crystal; symmetry; case; method; remark; top zone-centre optical mode [cm⁻¹]
CsK2Ag2H5; C2/m, #12; at the lattice parameters of CsK2Na2H5; SevenNet-l3i5 (machine-learned potential); without LO-TO splitting; 1384
Ga2AlAs3; P3m1, #156; at p = 2 GPa; PBEsol; without LO-TO splitting; 375
cubic titanium carbide; -; -; GFN1-xTB (tight binding); without LO-TO splitting; 379
TaIr5; Cmmm, #65; -; SevenNet-0 (machine-learned potential); without LO-TO splitting; 153
SrMn2P2; P-3m1; -; HSE06; "doubtful: it relaxed to a cell whose proportions differ from the given one's by over 8%; without LO-TO splitting"; 278
Sr3ZnN2O; P4/mmm; -; PBEsol; without LO-TO splitting; 673
ordered In0.375Ga0.625P0.25As0.75; R3m, #160; ε_biax = +1.6% in the (0001) plane; MACE-MPA-0+D3(BJ) (machine-learned potential); without LO-TO splitting; 349
PtRh5; P-62m, #189; -; PBEsol; without LO-TO splitting; 242
AgLiCdO2; C2/m, #12; -; PBEsol; without LO-TO splitting; 573
Ga6AlSb7; I-4m2; -; r2SCAN; without LO-TO splitting; 336
Ge3Pb6C; R3m, #160; -; r2SCAN; without LO-TO splitting; 457
SrAuCuGe2; I-4m2; +2.25% biaxial strain in the (001) plane, other dimensions held; PBEsol; without LO-TO splitting; 198
SrCaMgS3; C2/c; on the lattice of SrCaMgSe3; PBEsol; without LO-TO splitting; 251
pentacopper silicide (Cu5Si); P-62m, #189; -; HSE06; without LO-TO splitting; 277
magnesium boron nitride (Mg3BN3); P4/mmm, #123; +2.4% [110]/[001] shear strain; PBEsol; without LO-TO splitting; 1740
Li2Ge; Cmcm, #63; -; r2SCAN; without LO-TO splitting; 409
ordered Sr0.5Ca0.5Br; R-3m, #166; -3% [1-100] uniaxial strain; r2SCAN; without LO-TO splitting; 160
Bi2GeO5; Cmc21, #36; -; PBEsol; without LO-TO splitting; 799
MnTa2O6; C2/m; on the lattice of MnV2O6; r2SCAN; without LO-TO splitting; 915
CsSnFBr2; P21/m, #11; at p = 6 GPa; PBEsol; without LO-TO splitting; 435
AuAgF6; R-3, #148; -; WC; "doubtful: it relaxed to a cell whose proportions differ from the given one's by over 8%; without LO-TO splitting"; 554
Ba2AgAuO4; C2/m; -; CAM-B3LYP; without LO-TO splitting; 628
MgTiGa2; P4/mmm, #123; -; PBEsol; without LO-TO splitting; 324
LaHfPt2Ge2; P-3m1; -; PBEsol; without LO-TO splitting; 218
Ca2Sn3Al; Cm, #8; at the lattice parameters of Ca2Ga3Al; PBEsol; without LO-TO splitting; 342
ZrAu2; I4/mmm, #139; at the lattice parameters of NbAu2; PBEsol; without LO-TO splitting; 210
CsCO3; R-3c, #167; -; LDA; without LO-TO splitting; 1474
Ag2ZnI4; I-4; -; SevenNet-0 (machine-learned potential); without LO-TO splitting; 155
Ru2CuAl3; Cmmm; at 5 GPa; HSE06; without LO-TO splitting; 409
ordered MgSiP1.5As0.5; C2, #5; -; PET-OMAD-S (machine-learned potential); without LO-TO splitting; 473
FrK2F3; P-3m1, #164; +2.4% [0001] uniaxial strain; PET-MAD-S 1.6 (machine-learned potential); without LO-TO splitting; 252
Mn2Fe3; Fmmm; -; MEAM (force field); without LO-TO splitting; 265